DFT results

Q: What does DFT-HSE06 give for NiC2N2SeS (space group Cm) (remark: doubtful: it includes the strain energy of another functional's geometry)?
A: The NiC2N2S2–NiC2N2Se2 mixing energy (C2/m endmembers as reference) is 2.702 meV/atom.